Computed values

[r2SCAN ΔSCF on r2SCAN+rVV10 geometries] pristine rhodium (111) substrate, C atom (bonded to O and Co; one of 2 alike) of intact adsorbed dicobalt hexacarbonyl tert-butylacetylene, coverage 1.01 × 10¹⁴ cm⁻² (remark: not checked against measurements; partly dissociated, with a bond stretched by over 18%; at best metastable, as a reacted form is lower): core-level C 1s binding-energy shift (relative to C bonded to O and Co in gaseous CCTBA, a mean over 6 such atoms, after adding the adsorbate-free surface's work function) = -2.47 eV, initial-state part of the C 1s shift (relative to C bonded to O and Co in gaseous CCTBA, a mean over 6 such atoms, after adding the adsorbate-free surface's work function) = -0.16 eV, final-state (screening) part of the C 1s shift (relative to C bonded to O and Co in gaseous CCTBA, a mean over 6 such atoms, after adding the adsorbate-free surface's work function) = -2.31 eV
[DD-PBE0 on HSE06 geometries] rutile SnO2 (No. 136), complex of Sb on the Sn site and Al on the Sn site, charge +1, spin 1/2, about C1 symmetry, nucleus: Sn with 6 O at 2.03 to 2.22 Å, 2.22 Å from the atom with the most spin, the higher in isotropic coupling's size of 2 such (remark: the isotropic part lacks core polarization): ¹¹⁹Sn isotropic hyperfine parameter = 109 MHz, anisotropic part (A∥ − a)/2 of the ¹¹⁹Sn hyperfine interaction = 6.25 MHz
[PBE0-D3(BJ)//ωB97X-D3(BJ)] reaction IrCl(CO)3(g) + Si2Cl6(g) → Ir(SiCl3)(CO)3(g) + SiCl4(g) (remark: not checked against measurements): ΔHr(T = 298 K) = -67.8 kJ mol⁻¹
[r2SCAN meta-GGA] amorphous In-Zn oxide (In:Zn = 5:1), O atom (bonded to 4 In; to 3 In without the defect; 3.73 Å from the defect) at an O vacancy (charge +2; the missing O was bonded to 3 In; nearest metals In at 2.1 Å, In at 2.1 Å, In at 2.7 Å, Zn at 3.0 Å and In at 3.8 Å) (remark: such values missed their lab check; a learned potential made the glass): ¹⁷O quadrupolar coupling constant C_Q = -1.82 MHz, electric-field-gradient (EFG) asymmetry η = 0.50
[PBEsol ΔSCF on r2SCAN+rVV10 geometries] amorphous HfO2 with 6.7 OH per nm², surface O atom (bonded to 2 H and Hf; donating an H bond to Cl, donating an H bond to O; 1.2 Å below the adsorbate-free surface's top heavy atom) beside reacted SiMe2Cl2 (split into C2H6ClSi (on O) and Cl (on Hf)), coverage 0.84 per nm² (remark: its lab check passed, but had no case like this; one small patch, and a learned potential made the glass; other products may be lower): O 1s binding energy (referenced to the vacuum level of the adsorbate-free surface, calibrated to one measured line) = 537.79 eV, XPS chemical shift of O 1s from the substrate component = 3.28 eV
[ωB97M-V//ωB97X-D3(BJ)] gas-phase ligand-exchange reaction VCl4 + SiH(CH3)3 → VHCl3 + SiCl(CH3)3 (remark: not checked against measurements): ΔHr(T = 298 K) = 4.5 kJ mol⁻¹, Gibbs free energy of reaction at 100 °C and 1 bar = -5.8 kJ mol⁻¹, Gibbs free energy of reaction at 200 °C and 1 bar = -8.7 kJ mol⁻¹, Gibbs free energy of reaction at 300 °C and 1 bar = -11.6 kJ mol⁻¹, Gibbs free energy of reaction at 400 °C and 1 bar = -14.6 kJ mol⁻¹
[binary-encounter-Bethe (BEB) theory on G0W0 levels//ωB97X-D3(BJ)] gaseous TiCp2Cl, name: chlorobis(cyclopentadienyl)titanium (remark: not checked against measurements): Maxwellian-averaged ionization rate coefficient at an electron temperature of 2 eV = 1.4e-15 m³/s, Maxwellian-averaged ionization rate coefficient at an electron temperature of 3 eV = 9.1e-15 m³/s, Maxwellian-averaged ionization rate coefficient at an electron temperature of 5 eV = 5.1e-14 m³/s, Maxwellian-averaged ionization rate coefficient at an electron temperature of 10 eV = 2.4e-13 m³/s
[HSE06 on r2SCAN geometries] amorphous In-Zn-O with In:Zn = 1:2, In atom (bonded to 6 O at 2.09 to 2.41 Å), quenched sample no. 4, free of defects (remark: such values missed their lab check, which had only other elements; a learned potential made the glass): ¹¹⁵In quadrupolar coupling constant C_Q = 348 MHz